(0001)-oriented α-Al2O3 with its surface hydroxylated to 15.3 bridging OH per nm², O atom (in a molecule with no bond to the surface; bonded to H and C; accepting an H bond from O, donating an H bond to O) of intact adsorbed 2,2,6,6-tetramethyl-3,5-heptanedione (enol), coverage 0.73 per nm² by r2SCAN ΔSCF on r2SCAN+rVV10 geometries (remark: its lab check passed, but had no case like this) → E_B(O 1s) (adsorbate-free surface E_vac = 0, calibrated to one experimental line) 538.10 eV, O 1s CLS relative to the substrate component 3.86 eV, O 1s core-level shift excluding final-state screening, relative to the same line of the substrate 3.40 eV, final-state contribution to the O 1s core-level shift relative to the substrate peak 0.46 eV
one additional Sb atom in an sp²-bonded amorphous BN network, charge 0, mean over cells' lowest sites by HSE06 on r2SCAN geometries (remark: not checked against measurements; the glass is a bond-switching model; the guest binds to a flaw of the glass in some cells; the glass settled further in some cells) → E_sol (ref. free Sb atom) -1.50 eV